| formula | symmetry | theory | remark | formation energy [eV/atom] |
|---|---|---|---|---|
| TaPt3 | Fm-3m | HSE06 | - | -0.6 |
| Sr2In6Cd | P-3m1 | HSE06 | doubtful: it includes the strain energy of another functional's geometry | -0.4 |
| Li2NiPbO4 | P2/m | PBEsol | - | -1.3 |
| VNi3Se4 | Imm2 | r2SCAN | - | -0.5 |
| Rb2NaTa3O9 | P-3m1 | TM | doubtful: it includes the strain energy of another functional's geometry | -2.7 |
| Sr2RhZn | P21/m | mBEEF | doubtful: it includes the strain energy of another functional's geometry | -0.3 |
| MoAl5 | P6322 | PET-OMAD-S (machine-learned potential) | - | -0.2 |
| In3P2Sb | I4/mmm | HSE06 | - | 0.1 |
| La3Pd4Cu4 | Immm | r2SCAN | - | -0.5 |
| Ti3Si | Fm-3m | PBEsol | - | -0.4 |
| PtSe2 (platinum diselenide) | Pa-3 | vdW-DF2 | doubtful: it includes the strain energy of another functional's geometry | 0.1 |
| MgGeZn4O6 | P3 | HSE06 | doubtful: it includes the strain energy of another functional's geometry | -1.6 |
| Ir6Zn3Al2Ga | Cmmm | GAM | doubtful: it includes the strain energy of another functional's geometry | -0.6 |
| Ni2AuCuSn4 | P-3m1 | PET-OMat-S (machine-learned potential) | - | -0.2 |
| kesterite-type copper cadmium tin selenide | - | r2SCAN | - | -0.4 |
| Ti4PdCu | Cmmm | r2SCAN | - | -0.3 |
| ordered CoGe0.4Si0.6 | P2/m | r2SCAN+rVV10 | doubtful: it includes the strain energy of another functional's geometry | -0.2 |
| VNbO4 | P-421m | r2SCAN | - | -2.9 |
| B5Al2Sb7 | I-4m2 | PBEsol | - | 0.3 |
| Rb2FeSe2O6 | R-3m | OFR2 | doubtful: it includes the strain energy of another functional's geometry | -1.3 |
| Mo2IrNiSi2 | F-43m | optPBE-vdW | doubtful: it includes the strain energy of another functional's geometry | 0.0 |
| FePd4Ni4 | C2/m | HSE06 | doubtful: it includes the strain energy of another functional's geometry | -0.2 |
| BaAuZn | Cmcm | PBEsol | - | -0.5 |
| C18H12N2O2 | P-1 | OFR2 | doubtful: it includes the strain energy of another functional's geometry | -0.1 |